First-principles data

| crystal | space group | functional | G [GPa] | Young's modulus [GPa] |
|---|---|---|---|---|
| CrO2 | I4/m, tetragonal | r2SCAN+rVV10 | 40 | 109 |
| Pb2In2S5 | C2/m, monoclinic | r2SCAN | 18 | 46 |